DFT results

[rev-vdW-DF2//r²SCAN+rVV10] fluorinated m-HfO₂(-111), F areal density 18.3 × 10¹⁴ cm⁻², etch step *HfF5 + *O + HF(g) + H2O(g) → *HfF5-F + *O-H + H2O(g) (HF splitting its H-F bond over HfF5 and O, with H2O as the proton's relay), 1.31 nm² surface cell (remark: not checked against measurements; a barrierless path may exist; a higher saddle may lie on the way; other bonds change too; the product isn't quite the equation's; the saddle covers only a later part of the step; the saddle covers only part of the step; the saddle may be that of another motion; the surface is metastable, as it has a lower form): reverse activation barrier relative to the adsorbed products = -0.04 eV
[rev-vdW-DF2] clean Si(111)-2×2 with adatoms, band of the twist of SiH2 bonded to C and Si (mixed with the rock of CH3 bonded to Si; one mode per cell) at the reacting site after the step SiH3CH3(g) → SiH2CH3* + H* (at an adatom and the nearest rest atom (bare Si and bare Si)), 1.5 nm² cell (remark: not checked against measurements; the product may have lower forms): per-cell infrared absorption intensity for light polarized normal to the surface = 0.0 km/mol
[HSE06] O_N in the TiN(001)/a-HfO₂/TiN(001) stack, N = 8.6×10¹³ cm⁻², inside the electrode at 4.2 Å from interface 1, first shell of 6 Ti (remark: one site in one model; not checked against measurements): formation energy at the Fermi energy of the electrode, using O₂ and N₂ molecules as chemical potential references = -1.55 eV
[BEEF-vdW on rescaled rev-vdW-DF2 geometries] Ge in place of one Si atom 4.5 Å below the Si-terminated hexagonal MoSi2(10-11) surface (remark: the same calculation in rev-vdW-DF2 missed its lab check on pure metals): substitution energy E_sub (Ge on the Si site, elemental solid reference states) = 0.75 eV
[HSE06 on r²SCAN+rVV10 geometries] brookite TiO2 with 2 Ba for Ti and 2 O vacancies in 8 formula units, lowest arrangement found, stress-free, space group Pc (remark: not checked against measurements; the brookite cell is probably only metastable; the brookite cell is partly reconstructed; the brookite cell's phonons weren't tested): computed band gap = 4.41 eV
[r²SCAN+rVV10] SiO₂ (amorphous, low density), one triplet O2 molecule (remark: not checked against measurements; the glass is a bond-switching model; the search can miss sites where the gas takes an electron or reacts; in some cells the top is approximate, as no saddle converged, or what the saddle joins is unconfirmed): median of ETS − E_gas for permeation over 5 cells (TS: highest point of the easiest path through the glass, gas: free-gas reference state) = -0.16 eV, ZPE-corrected permeation barrier (highest point on the lowest-barrier path through the glass, relative to the free gas, median of 5 cells) = -0.15 eV, median migration energy Em of 5 model cells (deepest site to the peak of the lowest-barrier path across the glass) = 0.13 eV, E_top − E_site for diffusion, ZPE included (highest point of the easiest path through the glass above the lowest-energy site, 5-cell median) = 0.12 eV
[transition-state theory with Eckart tunneling on PW6B95-D3(BJ)//ωB97X-D3(BJ)] gas-phase formation of MoBr₃I and HBr from MoBr₄ and HI by protonolysis (remark: the same calculation in ωB97M-V missed its lab check on rates): log10 of the high-pressure-limit rate constant (cm³ molecule⁻¹ s⁻¹) at 100 °C = -20.3, log10 of the high-pressure-limit rate constant (cm³ molecule⁻¹ s⁻¹) at 200 °C = -18.7, log10 of the high-pressure-limit rate constant (cm³ molecule⁻¹ s⁻¹) at 300 °C = -17.7, log10 of the high-pressure-limit rate constant (cm³ molecule⁻¹ s⁻¹) at 400 °C = -16.9
[PBE0-D3(BJ)/SMD//B3LYP-D4] aqueous cleavage of the Si-N bond of SiF3-NHSiH3 (a cluster model of silicon nitride) by acetic acid, 3 additional explicit H₂O, etchant at 1 mol L⁻¹, alternative pathway (associative) rather than the lowest found (remark: this method missed its lab check; rough, as a constrained structure stands in for a saddle; ωB97M-V's Si-N barriers are far below those from measured etch rates): effective activation Gibbs energy at 25 °C (maximum rise above the lowest preceding minimum, reactants included) = 45.8 kJ/mol